Calculated properties

According to r2SCAN+rVV10, a free-standing (111) film of 6 cation layers cut from monoclinic (P21/c) ZrO2 (bare, doped with 2 La for Zr and 1 O vacancy per 49 Å² cell, dopants in the outermost cation layer) (remark: not checked against measurements) has a mean effective coordination number of La of 5.9, a mean bond length of La of 2.431 Å, a mean Bader charge of La of 2.17 e, a shortest distance from La to La of 3.90 Å, a shortest distance from La to O vacancy of 2.07 Å and a mean change in the bond vectors far from the dopants of 0.01 Å.